With PBE, we obtain for the Nb-W-Mo compound Nb3W4Mo (Cmm2, no. 35) (+2% equibiaxial strain in (001), other strain components zero) a calculated energy band gap of 0.0 eV. With PBEsol, we obtain for cerium ruthenium silicide (CeRu2Si2) (I4/mmm, no. 139) (uniaxial [100] strain of -2%) a calculated energy band gap of 0.0 eV. In the lab, unstrained CeRu2Si2 (tetragonal, I4/mmm) shows a band gap of 0 eV (a metal, no gap). Calculations on α-quartz silicon dioxide with SCAN yield a calculated energy band gap of 6.3 eV. Experiment gives it a band gap of 9.0 eV (quartz, approximate). Calculations on GeGa4Te7 (P-3m1, no. 164) with HSE06 yield a calculated energy band gap of 0.0 eV. Calculations on Zr2Ge2PCl (P4mm) with r²SCAN yield a calculated energy band gap of 0.0 eV. Calculations on rutile TiO2 (P42/mnm) with LAK yield a calculated energy band gap of 2.4 eV. Experimentally, it has a band gap of 3.0 eV (rutile, direct). Calculations on lead zinc sulfide (PbZn5S6) (P3m1, no. 156) with MS2 yield a calculated energy band gap of 0.6 eV. With GW (G₀W₀@LDA), we obtain for marcasite-type RuP2 (Pnnm) (+3% biaxial strain in the (100) plane) a calculated energy band gap of 0.8 eV. In the lab, unstrained RuP2 (Pnnm) shows an optical gap of 1.0 eV (ceramic, 298 K, approximate, sintered, diffuse reflectance).